Computed values

Ho3Fe4Ge4 (holmium iron germanide) in Immm
functional: r2SCAN
remark: 4f levels left out
calculated band gap: 0.00 eV

Cr5PoTe4 in I4/m
functional: r2SCAN
cell volume per atom: 24.1 Å^3/atom

InNb3S6 (indium niobium sulfide) in P6_322
functional: r2SCAN
rms group velocity of electrons at the Fermi energy: 3.23 10⁵ m/s
ωp,a: 2.03 eV
plasma energy along the b direction: 2.03 eV
c-axis plasma frequency: 2.10 eV

Ru2HfGa intermetallic in Fm-3m, (3 3 1) slab
functional: r2SCAN
electron work function: 4.26 eV